[WC] CrFePt2 (space group Pmm2) (remark: not the ground state): density of states within about 0.4 eV of the Fermi energy = 1.170 states/eV per atom, spin polarization ratio near the Fermi energy = 0.43 %, maximum local spin moment = 3.114 μB
[MACE-MPA-0 (machine-learned potential)] WC-type RuC (remark: doubtful: it relaxed to a cell whose proportions differ from the given one's by over 8%): mean atomic volume = 9.6 Å^3/atom
[DFT-PBEsol] Ta3Fe2 (space group I4/mmm): heat of formation = -0.04 eV/atom
[DFT-r2SCAN] Nb2NiPt (space group P2/m), 4 + 4 superlattice: ρ_calc = 11.99 g/cc, mean distance to the closest neighbouring atom = 2.679 Å, unit-cell parameter a = 4.934 Å, b = 2.755 Å, c-axis lattice parameter = 17.91 Å, lattice angle β of the conventional cell = 90.18 °